Simulation summary

CsO₄Br (space group I4₁/amd, no. 141), (001) face, t_film = 14.8 Å
functional: HSE06
specific surface energy: 0.08 J m⁻²

Mg4AgCu (space group I422), (100) surface, 6.5 Å film
functional: HISS
remark: doubtful: it includes the strain energy of another functional's geometry
specific surface energy: 0.99 J m⁻²

MnNiCu₂ (space group I4̄m2, no. 119), (100) face, t_film = 3.6 Å
functional: r²SCAN
specific surface energy: 1.86 J m⁻²

Ir₂CuAl₄ (space group R3̄m, no. 166), (0001) face, t_film = 13.3 Å
functional: r²SCAN
specific surface energy: 1.63 J m⁻²

RbCl₂F (space group Cm, no. 8), (010) face, t_film = 9.2 Å
functional: PBEsol
specific surface energy: 0.11 J m⁻²

YHfPt₄Ga₂ (space group P6̄m2, no. 187), (112̄0) face, t_film = 10.7 Å
functional: PET-OMat-S (machine-learned potential)
specific surface energy: 1.36 J m⁻²

ScHfAg (space group Pnma, no. 62), (001) face, t_film = 18.1 Å
functional: rMS-RPBEl
remark: doubtful: it includes the strain energy of another functional's geometry
specific surface energy: 2.03 J m⁻²

Np₂Se₅ (space group P4₂/nmc, no. 137), (001) face, t_film = 15.5 Å
functional: r²SCAN
remark: doubtful: it includes the strain energy of another functional's geometry
specific surface energy: 0.21 J m⁻²

CoNi₅ (space group Cmmm, no. 65), (100) face, t_film = 10.4 Å
functional: PBEsol
specific surface energy: 2.70 J m⁻²

NaCl-type KBr, (001) face, t_film = 9.8 Å
functional: PBEsol+D3(BJ)
specific surface energy: 0.29 J m⁻²

Mg₂AuSn (space group P4/mmm, no. 123), (110) face, t_film = 6.9 Å
functional: PBEsol
specific surface energy: 0.79 J m⁻²

YAg2Al (space group Fm-3m), (110) surface, 11.9 Å film
functional: PBEsol
specific surface energy: 1.24 J m⁻²